- NiK₂Br₆ in C2/m: r2SCAN+rVV10 magnetic moment 0.00 μ_B/atom
- BiCdO2I in P4/mmm: r2SCAN+rVV10 magnetic moment 0.00 μ_B/atom
- PdCo₃F₁₂ in C2/c: r2SCAN+U magnetic moment 0.00 μ_B/atom
- Sr₂H₃Cl in P3̄m1: r2SCANh magnetic moment 0.00 μ_B/atom
- ScC2O4Br3 in C2/m: r2SCAN+rVV10 magnetic moment 0.00 μ_B/atom
- Rb3Mo2I9 in R3m: r2SCAN+rVV10 magnetic moment 0.43 μ_B/atom
- Al₂Zr₆O in Fm3̄m: DFT-r2SCAN magnetic moment 0.00 μ_B/atom
- As₂O₃ in Fdd2: r2SCAN+rVV10 magnetic moment 0.00 μ_B/atom
- TcMnBr₆ in R3: DFT-r2SCAN (remark: the magnetic order is undecided) magnetic moment 0.25 μ_B/atom
- TlKTe₂ in I222: r2SCAN+rVV10 magnetic moment 0.00 μ_B/atom
- Al₂CaS₄ in I4̄: r2SCAN+rVV10 magnetic moment 0.00 μ_B/atom
- BiRb₃Br₆ in P2₁/c: r2SCAN+rVV10 magnetic moment 0.00 μ_B/atom
- AuGd₃O₆ in P1̄: DFT-PBE magnetic moment 0.00 μ_B/atom
- Zr₂HfYN₄ in R3m: DFT-r2SCAN magnetic moment 0.00 μ_B/atom
- Al₃Ni₁₂Co₈B₆ in Fm3̄m: DFT-PBEsol magnetic moment 0.00 μ_B/atom
- TiFe₁₁Ni₁₂O₃₂ in R3m: r2SCAN+U (remark: the magnetic order is undecided) magnetic moment 0.11 μ_B/atom